Calculated properties

Compound, Space group, Case, Theory, Remark, Substitution energy [eV]
Mg2CuGaSe4, I-42m, "substitutional chlorine impurity at the selenium site (Cl_Se), on 1 of 20 sublattice sites", r²SCAN, -, 0.43
blue gold (AuIn2), -, "substitutional mercury impurity at the indium site (Hg_In), on 1 of 16 sublattice sites", HSE, -, 0.42
fluorite-type PtSn2, Fm-3m, "substitutional tantalum impurity at the tin site (Ta_Sn), on 1 of 16 sublattice sites", HSE, doubtful, 0.42
ordered Hf0.5Zr0.5AsS, C2, "substitutional phosphorus impurity at the arsenic site (P_As), on 1 of 10 sublattice sites", MACE-MPA-0 (machine-learned potential), -, -0.33
Cs3Ag3P2, R-3m, "substitutional magnesium impurity at the silver site (Mg_Ag), on 1 of 12 sublattice sites", GGA-PBEsol, doubtful, 0.35
PtPdSn4, P4/mmm, "substitutional gold impurity at the platinum site (Au_Pt), on 1 of 4 sublattice sites", GGA-PBEsol, -, 0.99
In2GaAsSb2, I-4m2, "substitutional aluminum impurity at the indium site (Al_In), on 1 of 10 sublattice sites", r2SCAN+SOC, doubtful: it includes the strain energy of another functional's geometry, -0.18
Na2LiTaS4, P-42m, "substitutional tungsten impurity at the tantalum site (W_Ta), on 1 of 4 sublattice sites", HSE, -, 2.73